DFT results

SnGe2 (space group Cmcm), (001) surface, 13.7 Å film, hydrogen-capped | DFT (r2SCAN) | work function: 4.00 eV
MgLaCu2Ga2 (space group P-3m1), (11-20) surface, 8.5 Å film | BLYP | work function: 3.10 eV
LaIrGeN(100) slab (space group P4/nmm), 10.1 Å thick film | DFT (r2SCAN) | work function: 3.25 eV
Ba2MnO4 (space group I4/mmm), (100) surface, 9.8 Å film | vdW-DF-cx (remark: not the ground state) | work function: 2.99 eV
Ca₄PtAu, (101) surface slab, film thickness ~12 Å, {111}-oriented with respect to the parent cubic axes, Y in place of the outermost Ca | hybrid DFT (HSE06) | work function: 2.76 eV
GaBi₂(110) slab (space group I4/mmm), 13.2 Å thick film | DFT (r2SCAN) | work function: 4.01 eV
AuAsTe(001) slab (space group C2/m), 13.1 Å thick film | DFT (LDA) | work function: 4.42 eV
L12 Mn₃Sb(111) slab (space group Pm3̄m), 6.5 Å thick film | DFT (LDA) | work function: 4.26 eV
WMoAl₂(110) slab (space group P4mm), 9.1 Å thick film | mBEEF | work function: 4.52 eV
Ta4WC5 (space group I4/mmm), (110) surface, 8.8 Å film | DFT (r2SCAN) | work function: 3.65 eV
Co₄Ga₃Al(110) slab (space group P4/mmm), 6.0 Å thick film | DFT-PBEsol | work function: 4.93 eV
Mg₄Y₃Cu₂, (001) surface slab, film thickness ~8 Å, plane indexed on the ordered lattice | DFT-PBEsol | work function: 3.24 eV
MgScGa (space group Pnma), (010) surface, 8.7 Å film | DFT-PBEsol | work function: 3.80 eV
KTl, (112̄0) surface slab, ~11 Å thick, outermost Tl replaced by In | DFT-PBEsol | work function: 2.60 eV
SrSn₄(110) slab (space group Cmcm), 9.1 Å thick film | r2SCAN+SOC | work function: 3.28 eV
Ba₂GaSnAs(100) slab (space group P2₁/m), 22.6 Å thick film | DFT (LDA) | work function: 2.59 eV
Ca₂AuGe₂(010) slab (space group C2/m), 4.4 Å thick film | DFT-PBEsol | work function: 3.04 eV
Mn₅Co₂(110) slab (space group C2/c), 7.9 Å thick film | DFT-PBEsol (remark: doubtful) | work function: 4.41 eV
MnRuCoSi(110) slab (space group F4̄3m), 8.1 Å thick film | TM | work function: 4.68 eV
SrPtZn (space group P63/mmc), (11-20) surface, 6.5 Å film | DFT-PBEsol | work function: 3.40 eV
ScHfSn(100) slab (space group P4/nmm), 10.5 Å thick film | r2SCAN+SOC | work function: 3.80 eV
Ni2Si (space group Fm-3m), (111) surface, 6.1 Å film | DFT (LDA) | work function: 4.50 eV [experiment: Ni2Si (Pnma): work function 4.9 eV]
Ca₄Sn₂N(001) slab (space group I4₁/amd), 14.3 Å thick film | HSEsol | work function: 3.99 eV
IrB(100) slab (space group Pnma), 11.5 Å thick film | DFT (LDA) | work function: 4.93 eV
TiVW(100) slab (space group P4/nmm), 9.3 Å thick film | DFT (LDA) | work function: 3.46 eV
Ru₂IrO₆, (0001) surface slab, film thickness ~8 Å, {111}-oriented with respect to the parent cubic axes, Se in place of the outermost O | rMS-RPBEl | work function: 5.05 eV
CdI₂, Ag incorporated on the Cd sublattice in a sheet, site fraction 1/12 | vdW-DF2 | work function: 6.33 eV
TiMoC, (110) film, about 8 Å thick, with Hf for the outermost Ti | DFT-PBEsol | work function: 3.31 eV
MoRu2Al, (110) film, about 8 Å thick, with Pt for the outermost Ru | hybrid DFT (HSE06) | work function: 4.78 eV
GeSSe, As substituting for Se in a sheet, 12.5% As | r2SCAN+D3(BJ) (remark: doubtful) | work function: 3.98 eV
Ti2Mo3Si4 (space group P21/c), (100) surface, 12.3 Å film | mBEEF | work function: 4.82 eV
In2AsSb (space group P4/nmm), (100) surface, 8.5 Å film | DFT-PBEsol | work function: 4.52 eV